{"formula": "palladium silver boride (Pd2AgB)", "sg": "No. 160", "case": "neutral vacancy on the palladium sublattice (VPd) (site 2 of 2), supercell of 28 atoms", "xc": "DFT (r2SCAN)", "mean radial shift ⟨Δr⟩ of the defect's first neighbours (negative if inward) [Å]": -0.005, "maximum change in position of a host atom [Å]": 0.095}
{"formula": "Pd2TeSe6", "sg": "No. 162", "xc": "DFT (PBEsol)", "remark": "doubtful: it relaxed to a cell whose proportions differ from the given one's by over 8%", "min. optical phonon freq. at Γ (imag. as negative) [1/cm]": 61.62}
{"formula": "intermetallic MgSc2Ir", "sg": "No. 225", "case": "(110) surface plane, d_slab = 4.7 Å", "xc": "DFT (r2SCAN)", "WF [eV]": 3.65}
{"formula": "La3Au3As2PH3", "sg": "No. 146", "xc": "r2SCAN+rVV10", "computed band gap [eV]": 0.53}
{"formula": "intermetallic Au2Ag3Cu2", "sg": "No. 65", "case": "(100) surface plane, d_slab = 10.2 Å", "xc": "HSE03", "computed band gap [eV]": 0.00}
{"formula": "barium calcium zinc arsenide (BaCaZnAs2)", "sg": "No. 36", "xc": "DFT (PBEsol)", "mh* (harmonic average over directions) [m_e]": 0.246}
{"formula": "intermetallic Sc4CoPd2Zn", "sg": "No. 166", "case": "(10-10) surface plane, d_slab = 5.3 Å", "xc": "AM05", "remark": "doubtful: it includes the strain energy of another functional's geometry", "surface formation energy [J/m^2]": 1.68}
{"formula": "Ti2MnRh2CoAl2", "sg": "No. 115", "case": "iron at the cobalt position (FeCo), 1 out of 4", "xc": "HISS", "remark": "doubtful: the average over energy may be far from the value at the Fermi level itself, and can even change the other way", "density of states within about 0.4 eV of the Fermi energy [states/eV per atom]": 0.323}
{"formula": "sodium lithium silver chloride (NaLiAg4Cl6)", "sg": "No. 65", "xc": "PET-OMat-S+D3(BJ) (machine-learned potential)", "transverse elastic wave velocity in the polycrystal [km/s]": 1.545, "Debye temperature ΘD from the average sound velocity [K]": 190.0}
{"formula": "intermetallic Mg6ZnAl", "sg": "No. 187", "case": "neutral vacancy on the aluminum sublattice (VAl), supercell of 48 atoms", "xc": "DFT (r2SCAN)", "mean radial shift ⟨Δr⟩ of the defect's first neighbours (negative if inward) [Å]": 0.003, "maximum change in position of a host atom [Å]": 0.060}
{"formula": "AgC2N2H4S", "sg": "No. 2", "xc": "r2SCAN-L", "computed largest eigenvalue gap in the neighborhood of the Fermi level [eV]": 3.223, "computed energy separation between the highest filled and lowest empty states [eV]": 3.223}
{"formula": "intermetallic Pt2Ni3", "sg": "No. 139", "case": "(110) surface plane, d_slab = 7.6 Å", "xc": "HSEsol", "remark": "doubtful: the cells may be in different spin or electronic states, so their differences needn't come from the stated change", "WF [eV]": 4.99}
{"formula": "InSb2Te4", "case": "neutral tellurium-on-indium antisite defect (TeIn) in a sheet, 28-atom supercell, referenced to the pure elements", "xc": "WC", "remark": "doubtful: it includes the strain energy of another functional's geometry", "ΔEf [eV]": 1.16}
{"formula": "YCo2BGe", "case": "slab cut parallel to the (100) plane, about 7 Å thick, orientation given in the ordered crystal's axes, with platinum in place of the outermost cobalt", "xc": "BLYP", "WF [eV]": 3.47}
{"formula": "intermetallic Ti2CrIr", "sg": "No. 225", "xc": "DFT (PBEsol)", "density of states within about 0.4 eV of the Fermi energy [states/eV per atom]": 0.889, "spin polarisation near the Fermi level [%]": -33.23, "maximum local spin moment [Bohr magnetons]": 0.761}
{"formula": "lanthanum aluminum silicide (La2AlSi)", "sg": "No. 11", "case": "(100) surface plane, d_slab = 11.7 Å", "xc": "HISS", "WF [eV]": 3.57}